Simulation summary

crystal & system & functional & remark & position of the 0/-1 charge transition level relative to the valence-band maximum of 4H-SiC [eV] & 0/-1 charge-transition level with respect to the 4H-SiC CBM, positive below it [eV] & ε(0/-1) − E$_{VBM}$, a-SiO$_2$ [eV] & (0/-1) charge transition level below the CBM of amorphous SiO$_2$ [eV] & position of the -1/-2 charge transition level relative to the valence-band maximum of 4H-SiC [eV] & -1/-2 charge-transition level with respect to the 4H-SiC CBM, positive below it [eV] \\
\hline
carbon substituted for silicon near the interface of SiO$_2$ with the (11-20) face of 4H-SiC & distance to interface 2 = 2.0 Å, in a-SiO$_2$, nearest neighbors 1 × C, 3 × O & HSE06 hybrid DFT & one site in one model; one charge is only metastable; includes a wider rearrangement of the stack; not converged with the cell's size; its depth differs with its charge; this method missed its lab check & 3.26 & -0.13 & 5.41 & 2.06 & 3.15 & -0.01 \\